- elementary step CH2CHCH(CH2)O* + O* → CH2CH(O)CHCH* + OH* on Mo(110): RPBE//rev-vdW-DF2 energy barrier measured from the isolated adsorbed reactants 1.29 eV
- elementary step Ir(CH2CHCH2)* + O* → Ir(CH2CCH2)* + OH* on Ir(111): harmonic transition-state theory on r2SCAN+rVV10//rev-vdW-DF2 (remark: the same calculation in rev-vdW-DF2 missed its lab check on barriers) log10 of the forward reaction rate per site in s⁻¹ at unit coverages and 200 °C -5.6, log10 of the forward reaction rate per site in s⁻¹ at unit coverages and 300 °C -2.5, log10 of the forward reaction rate per site in s⁻¹ at unit coverages and 400 °C -0.3, lg(k_rev/s⁻¹) at 300 °C, site-normalised, unit coverages 3.2
- SiBr3Cl(a) → SiBr2Cl(a) + Br(a) on the Si-terminated (10-12) face of TaSi2: optB88-vdW//rev-vdW-DF2 (remark: the same calculation in rev-vdW-DF2 missed its lab check) activation barrier relative to the adsorbed reactant 0.38 eV, E_a,app (from the gas-phase reactant) -0.25 eV
- N on O's site with added H near the interface of amorphous SiO2 on amorphous InGaZnO4 (model 2), 1.5 Å into the amorphous InGaZnO4 from interface 1: hybrid DFT (HSE06) (remark: one site in one model; shallow levels aren't counted; the passivant doesn't stay bonded at the defect; a nearby site is lower; a lower state of another sort isn't counted; includes a wider rearrangement of the stack; its depth differs with its charge) equilibrium charge state for E_F = E_VBM of a-InGaZnO4 4 e, equilibrium defect charge in the n-type limit, E_F = E_C of amorphous InGaZnO4 0.00 e
- gas-phase reaction Al(SiH3)Cl2 → AlCl2 + SiH3: PBE0-D3(BJ) (remark: not checked against measurements) bond-breaking enthalpy at 298 K 284.7 kJ/mol, entropy of reaction at 298 K and 1 bar 159 J/(mol K)
- hydroxylated m-HfO2(-111) with 2.3 terminal and 2.3 bridging OH groups per nm², band of the torsion of OH bonded to Hf (mixed with the Hf-O stretch of OH bonded to Hf; one mode per cell) at the reacting site before the step O-H* + SiMe3Cl → O-SiMe3* + HCl, 1.3 nm² surface cell: DFT (PBEsol) (remark: such values missed their lab check in r2SCAN+rVV10) harmonic vibrational frequency 537 cm-1
- amorphous multicomponent oxide with In, Ga and Zn cations in a mole ratio of 1:1:4, Zn atom (bonded to 4 O; 2.49 Å from the defect) at an O vacancy holding two H (charge +2; as one H on metal and a hydroxyl; the missing O was bonded to 1 Ga and 2 Zn; nearest metals Ga at 1.8 Å, Zn at 1.9 Å, Zn at 2.9 Å, Ga at 3.3 Å and Zn at 3.4 Å): LAK on r2SCAN geometries (remark: such values missed their lab check; a learned potential made the glass; the sign means little, as η is near 1) ⁶⁷Zn quadrupole coupling constant (C_Q) -12.5 MHz
- Ni5Al3 [No. 65], interstitial nickel (Ni_i), cell chosen so that a < b: RPBE (remark: the same calculation in r2SCAN missed its lab check on diffusion in compounds) Q∥c (formation plus migration), stoichiometric crystal at 300 °C 3.76 eV
- Nb5Pd4P4 [No. 87], DFT-r2SCAN optimised crystal structure: LAK + Boltzmann transport with a constant mean free path (remark: the same calculation in r2SCAN missed its lab check) apparent carrier concentration from the magnitude of the mean Hall coefficient at 295 K 1.94 ×10²² cm⁻³, carrier Hall mobility normalised to a mean free path of 1 nm at 295 K 1.37 cm2/V·s
- free-standing Hf0.5Zr0.5O2 slab (parent phase: polar orthorhombic Pca21, orientation: (100), cation layers: 2), in-plane cell relaxed, areas from the as-cut cell, no adsorbates, polar axis along [001], Hf and Zr on alternating planes, faces identified by the as-cut polarization: PBEsol on r2SCAN+rVV10 geometries (remark: not checked against measurements; the film left that phase as it relaxed, and what it became depends on the search) surface excess energy per unit area relative to the parent crystal, averaged over both sides 0.770 J/m², E_rel (reference: bulk monoclinic P21/c) 668.0 meV per cation, vacuum level offset ΔE_vac (positive polar face minus negative polar face) 0.00 eV
- Y:Hf0.5Zr0.5O2 in the antipolar Pbca phase, 6.25 cation% Y, with compensating V_O on 1.56% of O sites, in-plane lattice fixed to the polar phase's (001) plane at -1% biaxial strain, most stable orientation of this phase, one Hf15Zr15Y2O63 special quasirandom structure: r2SCAN+rVV10 average Bader charge of Y 2.23 e, average Bader charge of Hf 2.73 e, average Bader charge of Zr 2.69 e, average Bader charge of O -1.36 e
- beta-Si3N4 [P63/m], S on N's site, charge -2, spin 1/2, on the N site with 3 Si at a mean 1.74 Å, about C1 symmetry, nucleus: N with 3 Si at 1.71 to 1.80 Å, 1.8 Å from the atom with the most spin: r2SCAN on HSE06 geometries (remark: this charge is never the stable one; in a test radical the isotropic part was over 25% off the all-electron value) ¹⁴N isotropic hyperfine coupling constant 46.2 MHz, ¹⁴N anisotropic hyperfine constant b (A∥ = a + 2b) 3.07 MHz
- single water molecule incorporated molecularly or as two hydroxyl groups in amorphous indium gallium zinc oxide (In:Ga:Zn = 1:2:1), at a site beside a void where it rests at charge 0 as two hydroxyls, with O bonded to Ga at 1.83 Å, In at 2.09 Å, and O bonded to In at 2.13 Å, In at 2.28 Å, Fermi level at the conduction band minimum, against water vapour: hybrid DFT (HSE06) (remark: a learned potential made the glass; not checked against measurements, and a related check on crystals missed; without dispersion; one site in one model) E^f (q = 0) -0.97 eV
- the second transition state in the aqueous cleavage of the Si-N bond of Si(NH2)2(OH)-NHSiH3 (a cluster model of silicon nitride) by NH3, 3 further explicit waters, etchant at 1 mol/L, associative path; at this point: H transfer: B3LYP-D4/C-PCM Si–N distance to the leaving group 1.927 Å, abs(ν_imag) 834 cm-1
- self-trapped holes (a peroxide at charge +2) in amorphous InGaZnO4, on atoms within a few Å of an O site at the top of the valence band, originally bonded to Zn at 1.89 Å, Zn at 1.98 Å, Zn at 2.00 Å, Zn at 2.00 Å: DFT (r2SCAN) (remark: a learned potential made the glass; not checked against measurements, and a related check on crystals missed; one site in one model; the holes would rather be in the valence band) transition level (0/2+) below E_c 1.34 eV, transition level (0/2+) above E_v -0.05 eV
- Al vacancy on Al/Y-terminated C15 Al2Y(110), ideal surface with the energetically preferred termination: DFT (PBEsol) (remark: the same calculation in r2SCAN missed its lab check on pure metals' adatoms; its lowest form is Y vacancy plus Y on Al's site; a lower path may exist; this ideal face wouldn't be stable in equilibrium) migration barrier across [-110] 3.74 eV, Q_⊥ (E_f + E_m) for diffusion perpendicular to [-110], stoichiometric crystal at 300 °C 4.41 eV, migration energy barrier E_m across [-110] with respect to the path's lowest metastable configuration 3.55 eV
- gas-phase dissociative electron attachment e⁻ + Hguan → (CH3)2NC(NH)NCH(CH3)2 + iPr⁻, parent molecule: N,N'-diisopropyl-N'',N''-dimethylguanidine: PBE0-D3(BJ)//ωB97X-D3(BJ) (remark: not checked against measurements) thermodynamic threshold (T = 0 K) 3.54 eV
- aqueous cleavage of the Si-O bond of Si(OH)3-OAl(OH)3⁻ (a cluster model of a silicate of Al) by water, 3 additional explicit water molecules, pure water, associative mechanism: PBE0-D3(BJ)/SMD//B3LYP-D4 (remark: this method missed its lab check; the change with temperature is unreliable; the metal has fewer neighbors than in many solids, so may react far more easily than its film; the metal may hold too few waters; forms with a further bridge, which can be much lower, were left out) log₁₀(k_TST/s⁻¹) per bond (pure H₂O, 80 °C) -4.1, log₁₀(k_TST/s⁻¹) per bond (pure H₂O, 160 °C) -2.9
- hcp-Os(0001)/fcc-Ir(111) heterointerface, listed bottom to top, strain ≤ 0.4%, close-packed rows parallel: DFT (r2SCAN) (remark: this method missed its lab check; an idealized interface) work of adhesion between lower Os and upper Ir 5.83 J/m²
- Ge(110), with one H on each top Ge atom, etch step (*Ge)(*GeH)GeF2 + HCl(g) → (*Ge)GeClF2 + *GeH2 (HCl breaking the Ge-Ge chain bond; once the site has reacted with 1 HF), 1.36 nm² cell: HSE06-D3(BJ)//r2SCAN+rVV10 with a ωB97M-V cluster correction (remark: r2SCAN+rVV10 missed its lab check on barriers) E_act (adsorbed reactants → TS) 1.99 eV, transition-state energy relative to the separated reactants 1.75 eV, activation energy of the reverse reaction 1.26 eV
- elementary step HCN* → CN* + H* on the Al-terminated (110) surface of γ-TiAl: rev-vdW-DF2 (remark: not checked against measurements) energy change of the surface reaction, each species adsorbed on its own 0.10 eV
- oxygen vacancy near the HfO2/Si(001) interface, HfO2/Si(001) interface 1 (upper Si face), 5.3 Å into the a-HfO2, site coordinated by 3 Hf: DFT (r2SCAN) (remark: one site in one model; one charge is only metastable; the defect moves or rebonds away from this site; not converged with the cell's size; a lower structure may be missing; the same calculation in HSE06 missed its lab check) energy of the +2/+1 charge transition level above the valence-band maximum of silicon 2.13 eV, energy of the +2/0 charge transition level above the valence-band maximum of silicon 1.77 eV
- adsorbate-free Si-terminated Ge(001) surface with 2×1 periodicity, reaction SiHCl3(g) → SiHCl2* + Cl* (dissociative adsorption; the two halves go to facing atoms of two dimer rows) at whichever two nearby dimer atoms give the lowest path (bare Si and bare Si), 2.56 nm² supercell: rev-vdW-DF2//r2SCAN+rVV10 (remark: r2SCAN+rVV10 missed its lab check on barriers; a barrierless path may exist) barrier height referenced to the adsorbed state 0.19 eV, transition-state energy relative to the separated reactants -0.23 eV, reverse reaction barrier 1.44 eV, overall energy barrier (largest rise from any state to a later one) 0.19 eV
- GaN(0001) surface with 75% of the surface Ga sites terminated by NH2 and 25% by NH3, band of the torsion of NH2 bonded to Ga (the 4th highest in wavenumber of 4 such; 2 modes per cell), 1.0 nm² surface cell: r2SCAN+rVV10 (remark: the slab has an unscreened polarization field; less sure, as it couples to atoms that were held) harmonic vibrational frequency of the band's lowest mode 356 cm-1, harmonic wave number of the uppermost mode in the band 361 cm-1